Relaxed structures from a DFT study of Be on Ga's site next to interstitial H in GaAs (F-43m)

They can include metastable forms, forms that only their symmetry keeps from distorting, and reference structures, such as a clean host or a free molecule. Many lattices were held, and may come from another functional. Learned potentials proposed many of the starting structures, and made any amorphous part.

A supercell with the defect (108 As, 1 Be, 107 Ga and 1 H atoms), relaxed in r2SCAN:
217
Lattice="0 0 -17.0037 17.0042 0 0 0 -17.0043 0" pbc="T T T"
Ga 5.669 -17.002 -17.001
Ga 0.003 -11.335 -17.001
Ga 14.174 -2.831 -16.995
H 0.711 -16.277 -16.295
As 15.633 -1.368 -15.674
As 7.088 -15.587 -15.587
As 12.749 -15.59 -15.591
As 9.92 -12.754 -15.588
As 15.579 -12.757 -15.599
As 4.281 -12.723 -15.577
As 1.417 -9.916 -15.587
As 7.095 -9.909 -15.585
As 12.753 -9.919 -15.588
As 4.25 -7.084 -15.588
As 9.923 -7.081 -15.587
As 15.586 -7.085 -15.588
As 1.413 -4.254 -15.591
As 7.084 -4.251 -15.588
As 12.753 -4.251 -15.589
As 4.247 -1.426 -15.599
As 9.919 -1.418 -15.588
As 1.599 -15.406 -15.405
Ga 5.684 -14.167 -14.166
Ga 11.337 -14.173 -14.172
Ga 2.838 -11.32 -14.166
Ga 8.509 -11.333 -14.17
Ga 14.167 -11.338 -14.173
Ga 5.671 -8.495 -14.17
Ga 11.339 -8.5 -14.17
Ga 17.002 -8.5 -14.17
Ga 2.831 -5.667 -14.173
Ga 8.505 -5.666 -14.17
Ga 14.171 -5.664 -14.171
Ga 5.667 -2.838 -14.173
Ga 11.341 -2.833 -14.171
Ga 16.985 -2.813 -14.221
Ga 8.505 -0.003 -14.17
Ga 14.192 -0.017 -14.221
Ga 16.964 -14.103 -14.104
Ga 2.898 -0.043 -14.105
As 9.92 -15.588 -12.754
As 15.58 -15.598 -12.757
As 12.753 -12.754 -12.754
As 9.922 -9.917 -12.752
As 15.586 -9.92 -12.755
As 1.416 -7.084 -12.754
As 7.087 -7.082 -12.752
As 12.755 -7.083 -12.754
As 4.249 -4.252 -12.754
As 9.921 -4.249 -12.754
As 15.591 -4.237 -12.768
As 1.405 -1.426 -12.756
As 7.084 -1.418 -12.754
As 12.768 -1.412 -12.769
As 4.278 -15.577 -12.726
As 1.427 -12.723 -12.723
As 7.092 -12.749 -12.749
As 4.255 -9.912 -12.749
Ga 0.003 -17.002 -11.335
Ga 2.837 -14.167 -11.32
Ga 8.509 -14.17 -11.333
Ga 14.167 -14.174 -11.337
Ga 5.671 -11.333 -11.332
Ga 11.339 -11.336 -11.335
Ga 17 -11.316 -11.316
Ga 2.834 -8.496 -11.333
Ga 8.504 -8.5 -11.335
Ga 14.17 -8.501 -11.337
Ga 5.669 -5.665 -11.335
Ga 11.337 -5.667 -11.337
Ga 17.002 -5.659 -11.345
Ga 2.831 -2.838 -11.337
Ga 8.504 -2.834 -11.337
Ga 14.172 -2.833 -11.344
Ga 5.687 -0.004 -11.317
Ga 11.346 -0.002 -11.346
As 1.417 -15.587 -9.916
As 7.094 -15.585 -9.91
As 12.753 -15.589 -9.919
As 9.922 -12.752 -9.917
As 15.586 -12.755 -9.92
As 4.255 -12.749 -9.912
As 1.419 -9.909 -9.909
As 7.087 -9.917 -9.917
As 12.755 -9.919 -9.918
As 4.252 -7.082 -9.917
As 9.92 -7.084 -9.919
As 15.588 -7.082 -9.923
As 1.415 -4.252 -9.92
As 7.085 -4.249 -9.919
As 12.755 -4.249 -9.922
As 4.249 -1.418 -9.92
As 9.922 -1.416 -9.923
As 15.587 -1.417 -9.922
Ga 5.671 -14.171 -8.495
Ga 11.339 -14.171 -8.499
Ga 17.002 -14.171 -8.499
Ga 2.834 -11.333 -8.496
Ga 8.504 -11.336 -8.5
Ga 14.17 -11.338 -8.5
Ga 5.669 -8.5 -8.5
Ga 11.337 -8.502 -8.502
Ga 17.002 -8.495 -8.495
Ga 2.833 -5.666 -8.499
Ga 8.502 -5.667 -8.502
Ga 14.17 -5.668 -8.505
Ga -0.001 -2.834 -8.503
Ga 5.667 -2.834 -8.5
Ga 11.337 -2.835 -8.505
Ga 2.834 -0.003 -8.499
Ga 8.509 -0.002 -8.495
Ga 14.171 -0.001 -8.502
As 4.25 -15.588 -7.084
As 9.922 -15.588 -7.082
As 15.586 -15.588 -7.085
As 1.416 -12.754 -7.084
As 7.087 -12.752 -7.082
As 12.755 -12.754 -7.083
As 4.252 -9.917 -7.082
As 9.92 -9.919 -7.084
As 15.588 -9.923 -7.082
As 1.416 -7.081 -7.081
As 7.085 -7.084 -7.084
As 12.754 -7.086 -7.086
As 9.918 -4.25 -7.086
As 15.586 -4.252 -7.087
As 4.25 -4.249 -7.083
As 1.416 -1.418 -7.085
As 7.081 -1.416 -7.082
As 12.752 -1.418 -7.087
Ga 2.831 -14.173 -5.667
Ga 8.505 -14.171 -5.665
Ga 14.172 -14.172 -5.663
Ga 5.669 -11.335 -5.665
Ga 11.338 -11.338 -5.666
Ga 17.002 -11.346 -5.658
Ga 2.833 -8.5 -5.666
Ga 8.503 -8.502 -5.667
Ga 14.17 -8.506 -5.668
Ga 5.667 -5.667 -5.667
Ga 11.336 -5.669 -5.669
Ga 17.002 -5.666 -5.665
Ga 2.833 -2.833 -5.663
Ga 8.499 -2.835 -5.668
Ga 14.169 -2.836 -5.669
Ga 5.658 -0.002 -5.658
Ga 11.339 -0.003 -5.665
Ga 16.998 -0.007 -5.667
As 1.413 -15.59 -4.255
As 7.085 -15.589 -4.251
As 12.754 -15.589 -4.251
As 4.25 -12.754 -4.252
As 1.415 -9.919 -4.252
As 9.918 -7.086 -4.25
As 15.586 -7.087 -4.252
As 1.415 -4.25 -4.251
As 12.751 -4.253 -4.253
As 9.917 -1.418 -4.252
As 15.583 -1.422 -4.251
As 9.921 -12.754 -4.249
As 15.593 -12.769 -4.235
As 7.086 -9.919 -4.249
As 12.755 -9.923 -4.249
As 4.25 -7.083 -4.25
As 7.082 -4.249 -4.249
As 4.235 -1.412 -4.236
Ga 14.174 -16.997 -2.83
Ga 5.667 -14.174 -2.837
Ga 11.341 -14.172 -2.832
Ga 16.986 -14.223 -2.811
Ga 2.831 -11.338 -2.837
Ga 8.504 -11.338 -2.834
Ga 14.172 -11.345 -2.832
Ga -0.001 -8.503 -2.834
Ga 5.667 -8.501 -2.834
Ga 11.336 -8.506 -2.834
Ga 2.833 -5.664 -2.833
Ga 8.499 -5.668 -2.834
Ga 14.169 -5.67 -2.835
Ga 0.008 -2.83 -2.83
Ga 5.66 -2.833 -2.833
Ga 11.335 -2.836 -2.835
Ga 2.783 -0.017 -2.812
Ga 8.502 -0.001 -2.834
As 15.636 -15.677 -1.368
As 4.247 -15.598 -1.425
As 9.919 -15.588 -1.418
As 1.405 -12.757 -1.425
As 7.084 -12.754 -1.418
As 12.769 -12.769 -1.411
As 4.249 -9.92 -1.418
As 9.922 -9.923 -1.416
As 15.587 -9.921 -1.417
As 1.416 -7.085 -1.419
As 7.081 -7.082 -1.416
As 12.752 -7.087 -1.419
As 9.917 -4.252 -1.419
As 15.582 -4.251 -1.422
As 4.236 -4.237 -1.413
As 1.33 -1.368 -1.37
As 7.082 -1.417 -1.417
As 12.753 -1.422 -1.422
Be 16.719 -0.29 -0.284
Ga 8.505 -14.171 -0.003
Ga 14.193 -14.223 -0.018
Ga 2.9 -14.103 -0.04
Ga 5.688 -11.316 -0.004
Ga 11.346 -11.347 -0.002
Ga 2.834 -8.5 -0.003
Ga 8.509 -8.495 -0.002
Ga 14.17 -8.503 -0.001
Ga 5.659 -5.659 -0.002
Ga 11.339 -5.666 -0.003
Ga 16.998 -5.667 -0.006
Ga 2.783 -2.813 -0.019
Ga 8.501 -2.834 -0.001
Ga 11.337 -0.007 -0.006
